First-principles data

The (11-2) facet of NiCuZn in C2/m was studied in RPBE (remark: relaxed again to a volume 8% larger than its try's), where its E_ads(H) from RPBE equals -0.34 eV.

Within DFT (PBE), the (211) surface of B2 YIr in Pm-3m is found to have a surface energy γ of 1.51 J/m^2.

O in a 2.7 µm thick Si layer doped to 3 × 10¹⁴ cm⁻³ was studied in VASP (PBE, full mesh), where its E − E_VBM of the first defect level equals 0.900 eV, its energy of the last level below the conduction-band edge equals 0.254 eV and its log₁₀ Jd equals -19.5 A/cm².

beryllium-doped GaAs with a dopant concentration of 10^19.2 cm⁻³, annealed at 400 °C after growth at 900 °C, an anion share of 0.4 and a hydrogen partial pressure of 10^−1 bar was studied in VASP (PBEsol), where its log10 hole carrier concentration (cm-3) equals 19.20, its acceptor level EA equals 0.0202 eV, its log₁₀ of the concentration of compensating charges in cm⁻³ equals 13.94 and its μ − μ_sat equals -0.772 eV.

Within r2SCAN+rVV10, CsPdSi in P4/nmm is found to have a volume per atom of 27.8 Å³ per atom.

Within r2SCAN meta-GGA, zirconium monosulfide in P4/nmm is found to have a calculated Eg of 0.00 eV. As measured, ZrS (NaCl type, Fm-3m) has a band gap of 0 eV (a metal, no gap).

Pt/Ir/Pd(111) at +2% strain was studied in our DFT code (PBE), where its minimum exchange energy with the second layer equals 0.27 eV, its upward shift of OH from the scaling line equals 0.10 eV, its overpotential η of oxygen reduction equals 0.817 V and its hydrogen evolution overpotential equals 0.31 V.

Within r2SCAN+rVV10, BaPtGe₃ in I4mm is found to have a heat of formation of -0.70 eV per atom.

cerium diphosphide in P2₁/c was studied in r2SCAN+rVV10 (remark: the magnetic order is undecided), where its highest magnetic moment on any atom equals 0.88 μB, its μ_0M_s equals 0.17 T, its absolute spin polarisation at the Fermi level equals 78 % and its energy of the lowest non-ferromagnetic order relative to the ferromagnetic state equals 4 meV per magnetic atom.

Within r2SCAN meta-GGA, LaScSi in I4/mmm is found to have a heat of formation of -0.70 eV per atom.

SmPtCu4 in F-43m was studied in r2SCAN meta-GGA, where its volume per atom equals 14.6 Å³ per atom.

Within r2SCAN+rVV10, the (10-13) facet of Li₂ThN₂ in P-3m1 is found to have a surface energy γ of 1.14 J/m^2.

Th₂ZnSb₂N₂ in C2 was studied in r2SCAN meta-GGA, where its volume per atom equals 22.1 Å³ per atom.

The (110) facet of SmPd₄In₃ in Im-3m was studied in learned potential, on a structure that it relaxed and DFT didn't, where its adsorption energy of atomic carbon with the structure optimized and evaluated by a machine-learning potential equals 3.57 eV, its adsorption energy E_ads of CH₃ (structure optimized and energy computed with a machine-learning interatomic potential) equals 0.82 eV and its adsorption energy difference E_ads(C) − E_ads(CH₃) from MLIP relaxations equals 2.75 eV.

Y₃Ni₂PdTl₃ in P-6 was studied in r2SCAN meta-GGA, where its total magnetic moment per atom equals 0.00 μ_B/atom.

Within r2SCAN+rVV10, the (100) facet of LuAP (LuAP) is found to have a surface energy γ of 2.01 J/m^2.

NaHf₂RuAu₂ in P4/mmm was studied in r2SCAN meta-GGA, where its heat of formation equals -0.52 eV per atom.

3C-SiC:VV⁰ [side: Ge, back: Ge, strain (%): (0, +2, −2)] was studied in r2SCAN hyperfine tensor, where its electron–nuclear dipolar coupling b for the ¹³C nucleus at C1 equals 23.0 MHz.

Within r2SCAN+rVV10, the (100) facet of ZrMoRu₂ in I4/mmm is found to have a work function φ of 4.21 eV.

Li–O in GaN was studied in VASP (PBE+U), where its transition level referenced to the VBM equals 0.8984 eV, its peak temperature in deep level transient spectroscopy equals 369 K, its emission energy equals 1.83 eV and its coefficient of radiative electron capture equals 0.190 10⁻¹³ cm³/s.

Rb2Li3InO4 in Ibam was studied in r2SCAN meta-GGA, where its total magnetic moment per atom equals 0.00 μ_B/atom.

Within r2SCAN meta-GGA, thorium nitride chloride in P4/nmm (face: (0 0 1)) is found to have a proportion of the equilibrium crystal habit covered by {001} faces of 64 %.

Within r2SCAN+U, Sr₂CoSbO₆ in P-1 is found to have a highest magnetic moment on any atom of 2.98 μB, a μ_0M_s of 0.00 T and an energy of the lowest non-ferromagnetic order relative to the ferromagnetic state of -51 meV per magnetic atom.

Within r2SCAN+rVV10, SrCaSeCl₂ in P3m1 is found to have a calculated density of 3.30 g/cm^3, a ΔE vs. competing phases of 74 meV per atom and a cohesive energy of the solid of 4.52 eV per atom.